Computed values

monoclinic Cr2TiTaN4 [Cm] by mBEEF → density of states within about 0.4 eV of the Fermi level 0.312 states/eV per atom
TiMo5 [P-3m1] by DFT (r2SCAN) → volume 16 Å³ per atom
rhombohedral Au2SnSb2 [R-3m], +3% biaxial strain in the (0001) plane by hybrid DFT (HSE06) → volume 24 Å³ per atom
tetragonal W2MnPtNi2 [P4mm] by DFT (r2SCAN) → magnetic moment 0.0 μB per atom